Calculated properties

Within HSE06-D3(BJ)//r²SCAN+rVV10 with a ωB97M-V cluster correction, the reaction O-GeH3* + H2O → O-GeH2(OH)* + H2 (co-reactant's ligand exchange; following O-H* + Ge2H6 → O-GeH3* + GeH4; the grafted Ge is bonded to one O of the surface; GeH3 = germyl) on hydroxylated α-cristobalite SiO2(101) (single silanols, 4.9 OH/nm²) (simulation cell of area 1.63 nm²) (remark: r2SCAN+rVV10 missed its lab check on barriers) is found to have a transition-state energy above the adsorbed reactants of 2.09 eV, a relative energy of the TS (separated reactants = 0) of 1.41 eV and a backward activation energy from the adsorbed product complex of 2.03 eV.